r2SCAN+rVV10 gives free-standing monolayer 1H-MoS₂ at 6% biaxial tension with two S vacancies, one in each face and as close as possible, plus one adsorbed Pt atom (saddle-point geometry for through-sheet diffusion) (remark: the spin state depends on the k-mesh) a Hirshfeld magnetic moment of Pt of 0.13 μ_B and a total magnetization of 0 μ_B.